First-principles data

Q: What does PBEsol (partly with r²SCAN force constants) + T-matrix and Boltzmann transport give for aluminum at the carbon position in 4H-carborundum (hexagonal C position in the 4H lattice, charge q = +1, 2 unpaired e⁻, free-carrier scattering omitted, defects at 1E20/cm3) (remark: the same calculation in r2SCAN missed its lab check on dopants that give free carriers; the defect's scattering is probably a little low; leaves out scattering by the defect's spin or reorientation; from a small supercell, whose images affect the defect strongly; sensitive to a small gap between the defect's levels)?
A: The lattice thermal conductivity perpendicular to the c axis at 300 K is 143 W/m·K and the lattice thermal conductivity along the c axis at 300 K is 132 W/m·K.